{"compound": "Si0.5Sr0.2Ca0.16Y0.14O1.57 glass", "method": "r2SCAN with HSE06's shift", "remark": "a learned potential made the glass", "computed Tauc bandgap Eg [eV]": 6.29, "index of refraction at 633 nm": 1.674}
{"compound": "HfTiOx glass (Hf:Ti = 90:10)", "method": "r2SCAN with HSE06's shift", "remark": "a learned potential made the glass", "computed Tauc bandgap Eg [eV]": 4.32, "index of refraction at 633 nm": 2.117}
{"compound": "As0.4Se0.33Ga0.27 glass", "method": "r2SCAN with HSE06's shift", "remark": "a learned potential made the glass; this method failed a lab check: Tauc gap, between like materials", "computed Tauc bandgap Eg [eV]": 1.13}
{"compound": "Te0.57Sb0.43 glass", "method": "r2SCAN with HSE06's shift", "remark": "a learned potential made the glass; this method failed a lab check: Tauc gap, between like materials", "computed Tauc bandgap Eg [eV]": 0.680}
{"compound": "amorphous Ta59Ti41 oxide", "method": "r2SCAN with HSE06's shift", "remark": "a learned potential made the glass", "computed Tauc bandgap Eg [eV]": 4.29, "index of refraction at 633 nm": 2.224}
{"compound": "Al0.79La0.16Ti0.05Ox glass", "method": "r2SCAN with HSE06's shift", "remark": "a learned potential made the glass", "computed Tauc bandgap Eg [eV]": 4.48, "index of refraction at 633 nm": 1.797}
{"compound": "amorphous Si62B31Y7 oxide", "method": "r2SCAN with HSE06's shift", "remark": "a learned potential made the glass", "computed Tauc bandgap Eg [eV]": 6.91, "index of refraction at 633 nm": 1.494}
{"compound": "Hf0.55Ta0.45O2.23 glass", "method": "r2SCAN with HSE06's shift", "remark": "a learned potential made the glass", "computed Tauc bandgap Eg [eV]": 4.91, "index of refraction at 633 nm": 2.099}
{"compound": "Si0.71P0.18Ge0.11O2.09 glass", "method": "r2SCAN with HSE06's shift", "remark": "a learned potential made the glass", "computed Tauc bandgap Eg [eV]": 5.91, "index of refraction at 633 nm": 1.492}
{"compound": "amorphous Zr39La24Al22Hf15 oxynitride with 31% N", "method": "r2SCAN with HSE06's shift", "remark": "a learned potential made the glass", "computed Tauc bandgap Eg [eV]": 3.66, "index of refraction at 633 nm": 2.255}
{"compound": "Te0.6Sb0.21Ge0.19 glass", "method": "r2SCAN with HSE06's shift", "remark": "a learned potential made the glass; this method failed a lab check: Tauc gap, between like materials", "computed Tauc bandgap Eg [eV]": 0.663}
{"compound": "Te0.51Sb0.32Ga0.17 glass", "method": "r2SCAN with HSE06's shift", "remark": "a learned potential made the glass; this method failed a lab check: Tauc gap, between like materials", "computed Tauc bandgap Eg [eV]": 0.738}
{"compound": "Ta0.61La0.39O2.11 glass", "method": "r2SCAN with HSE06's shift", "remark": "a learned potential made the glass", "computed Tauc bandgap Eg [eV]": 4.93, "index of refraction at 633 nm": 2.067}
{"compound": "Al0.76Zr0.24Ox glass", "method": "r2SCAN with HSE06's shift", "remark": "a learned potential made the glass", "computed Tauc bandgap Eg [eV]": 5.56, "index of refraction at 633 nm": 1.822}
{"compound": "hafnium silicon zirconium oxynitride glass (Hf0.47Si0.31Zr0.22O1.15N0.567)", "method": "r2SCAN with HSE06's shift", "remark": "a learned potential made the glass", "computed Tauc bandgap Eg [eV]": 3.73, "index of refraction at 633 nm": 2.177}
{"compound": "Hf0.39La0.3Ti0.18Sc0.13O1.78 glass", "method": "r2SCAN with HSE06's shift", "remark": "a learned potential made the glass", "computed Tauc bandgap Eg [eV]": 4.49, "index of refraction at 633 nm": 2.107}